| Compound | System | Functional | Remark | Result |
|---|---|---|---|---|
| isolated neutral Sc–Tc atom pair | lowest electronic state found, head-on collision, vs. center-of-mass energy | scalar-relativistic LDA | not checked against measurements | distance of closest approach (at 1 eV) 1.492 Å; distance of closest approach (at 3 eV) 1.452 Å; distance of closest approach (at 10 eV) 1.357 Å; distance of closest approach (at 30 eV) 1.211 Å; distance of closest approach (at 100 eV) 0.998 Å; distance of closest approach (at 300 eV) 0.797 Å |
| an isolated pair of neutral Hg and Pb atoms | lowest electronic state found, head-on collision, by centre-of-mass energy | scalar-relativistic LDA | not checked against measurements; lacks spin-orbit coupling, which matters here | distance of closest approach (at 1 eV) 2.198 Å; distance of closest approach (at 3 eV) 2.060 Å; distance of closest approach (at 10 eV) 1.842 Å; distance of closest approach (at 30 eV) 1.605 Å; distance of closest approach (at 100 eV) 1.330 Å |
| isolated neutral Si–Nb atom pair | lowest electronic state found, head-on collision, vs. center-of-mass energy | scalar-relativistic Hartree-Fock | not checked against measurements | distance of closest approach (at 1000 eV) 0.520 Å; distance of closest approach (at 3000 eV) 0.3462 Å |
| isolated neutral Te–La atom pair | lowest electronic state found, head-on collision, vs. center-of-mass energy | scalar-relativistic ωB97M-V | not checked against measurements | distance of closest approach (at 1 eV) 2.131 Å; distance of closest approach (at 3 eV) 2.061 Å; distance of closest approach (at 10 eV) 1.898 Å; distance of closest approach (at 30 eV) 1.655 Å; distance of closest approach (at 100 eV) 1.322 Å; distance of closest approach (at 300 eV) 1.023 Å |
| isolated neutral K–Nb atom pair | lowest electronic state found, head-on collision, vs. center-of-mass energy | scalar-relativistic MP2 | not checked against measurements; less sure, as one determinant describes the pair poorly | distance of closest approach (at 1 eV) 2.234 Å; distance of closest approach (at 3 eV) 1.956 Å |
| system of two uncharged Fe atoms in free space | lowest electronic state found, head-on collision, vs. center-of-mass energy | scalar-relativistic r2SCAN | not checked against measurements | distance of closest approach (at 1 eV) 1.579 Å; distance of closest approach (at 3 eV) 1.462 Å; distance of closest approach (at 10 eV) 1.292 Å; distance of closest approach (at 30 eV) 1.105 Å; distance of closest approach (at 100 eV) 0.897 Å; distance of closest approach (at 300 eV) 0.701 Å |
| isolated neutral Co–I atom pair | lowest electronic state found, head-on collision, vs. center-of-mass energy | scalar-relativistic CCSD(T) | not checked against measurements | distance of closest approach (at 1 eV) 1.847 Å; distance of closest approach (at 3 eV) 1.760 Å; distance of closest approach (at 10 eV) 1.588 Å; distance of closest approach (at 30 eV) 1.368 Å; distance of closest approach (at 100 eV) 1.098 Å |
| an isolated pair of neutral Br and Ir atoms | lowest electronic state found, head-on collision, by centre-of-mass energy | scalar-relativistic CCSD(T) | not checked against measurements; lacks spin-orbit coupling, which matters here | distance of closest approach (at 1 eV) 1.813 Å; distance of closest approach (at 3 eV) 1.741 Å; distance of closest approach (at 10 eV) 1.599 Å; distance of closest approach (at 30 eV) 1.408 Å; distance of closest approach (at 100 eV) 1.163 Å |
| an isolated pair of neutral K and Bi atoms | lowest electronic state found, head-on collision, by centre-of-mass energy | scalar-relativistic r2SCAN | not checked against measurements; lacks spin-orbit coupling, which matters here | distance of closest approach (at 1 eV) 2.415 Å; distance of closest approach (at 3 eV) 2.185 Å; distance of closest approach (at 10 eV) 1.824 Å; distance of closest approach (at 30 eV) 1.514 Å; distance of closest approach (at 100 eV) 1.184 Å |
| isolated neutral S–Re atom pair | lowest electronic state found, head-on collision, vs. center-of-mass energy | scalar-relativistic MP2 | not checked against measurements; lacks spin-orbit coupling, which matters here | distance of closest approach (at 1 eV) 1.641 Å; distance of closest approach (at 3 eV) 1.585 Å; distance of closest approach (at 10 eV) 1.464 Å; distance of closest approach (at 30 eV) 1.290 Å; distance of closest approach (at 100 eV) 1.045 Å |
| isolated neutral Co–Br atom pair | lowest electronic state found, head-on collision, vs. center-of-mass energy | scalar-relativistic Hartree-Fock | not checked against measurements | distance of closest approach (at 1000 eV) 0.571 Å; distance of closest approach (at 3000 eV) 0.3962 Å |
| isolated neutral Co–Cu atom pair | lowest electronic state found, head-on collision, vs. center-of-mass energy | scalar-relativistic Hartree-Fock | not checked against measurements | distance of closest approach (at 3000 eV) 0.3771 Å |
| isolated neutral Se–W atom pair | lowest electronic state found, head-on collision, vs. center-of-mass energy | scalar-relativistic PBE0 | not checked against measurements | distance of closest approach (at 1000 eV) 0.673 Å; distance of closest approach (at 3000 eV) 0.4985 Å |
| an isolated pair of neutral Te and Bi atoms | lowest electronic state found, head-on collision, by centre-of-mass energy | scalar-relativistic PBE0 | not checked against measurements | distance of closest approach (at 300 eV) 1.056 Å; distance of closest approach (at 1000 eV) 0.791 Å; distance of closest approach (at 3000 eV) 0.579 Å |
| isolated neutral Be–Rh atom pair | lowest electronic state found, head-on collision, vs. center-of-mass energy | scalar-relativistic ωB97M-V | not checked against measurements | distance of closest approach (at 1 eV) 1.421 Å; distance of closest approach (at 3 eV) 1.343 Å; distance of closest approach (at 10 eV) 1.180 Å; distance of closest approach (at 30 eV) 0.980 Å; distance of closest approach (at 100 eV) 0.752 Å; distance of closest approach (at 300 eV) 0.544 Å |
| isolated neutral Ar–Lu atom pair | lowest electronic state found, head-on collision, vs. center-of-mass energy | scalar-relativistic LDA | not checked against measurements | distance of closest approach (at 1000 eV) 0.588 Å; distance of closest approach (at 3000 eV) 0.4185 Å |
| an isolated pair of neutral Al and Ge atoms | lowest electronic state found, head-on collision, by centre-of-mass energy | scalar-relativistic LDA | not checked against measurements | distance of closest approach (at 1000 eV) 0.4665 Å; distance of closest approach (at 3000 eV) 0.3102 Å |
| isolated neutral Kr–Lu atom pair | lowest electronic state found, head-on collision, vs. center-of-mass energy | scalar-relativistic ωB97M-V | not checked against measurements | distance of closest approach (at 1000 eV) 0.679 Å; distance of closest approach (at 3000 eV) 0.501 Å |
| an isolated pair of neutral Ti and Xe atoms | lowest electronic state found, head-on collision, by centre-of-mass energy | scalar-relativistic ωB97M-V | not checked against measurements | distance of closest approach (at 1 eV) 2.543 Å; distance of closest approach (at 3 eV) 2.171 Å; distance of closest approach (at 10 eV) 1.819 Å; distance of closest approach (at 30 eV) 1.504 Å; distance of closest approach (at 100 eV) 1.162 Å; distance of closest approach (at 300 eV) 0.879 Å |
| isolated neutral V–Pt atom pair | lowest electronic state found, head-on collision, vs. center-of-mass energy | scalar-relativistic ωB97M-V | not checked against measurements; lacks spin-orbit coupling, which matters here | distance of closest approach (at 1 eV) 1.692 Å; distance of closest approach (at 3 eV) 1.623 Å; distance of closest approach (at 10 eV) 1.482 Å; distance of closest approach (at 30 eV) 1.302 Å; distance of closest approach (at 100 eV) 1.072 Å |
| isolated neutral Ga–Kr atom pair | lowest electronic state found, head-on collision, vs. center-of-mass energy | scalar-relativistic r2SCAN | not checked against measurements | distance of closest approach (at 1000 eV) 0.603 Å; distance of closest approach (at 3000 eV) 0.4187 Å |
| isolated neutral Cl–Mo atom pair | lowest electronic state found, head-on collision, vs. center-of-mass energy | scalar-relativistic MP2 | not checked against measurements | distance of closest approach (at 1 eV) 1.730 Å; distance of closest approach (at 3 eV) 1.663 Å; distance of closest approach (at 10 eV) 1.509 Å; distance of closest approach (at 30 eV) 1.296 Å; distance of closest approach (at 100 eV) 1.030 Å; distance of closest approach (at 300 eV) 0.796 Å |
| isolated neutral Zr–In atom pair | lowest electronic state found, head-on collision, vs. center-of-mass energy | scalar-relativistic Hartree-Fock | not checked against measurements | distance of closest approach (at 1000 eV) 0.696 Å; distance of closest approach (at 3000 eV) 0.4912 Å |
| an isolated pair of neutral Mg and Ni atoms | lowest electronic state found, head-on collision, by centre-of-mass energy | scalar-relativistic Hartree-Fock | not checked against measurements | distance of closest approach (at 3000 eV) 0.2875 Å |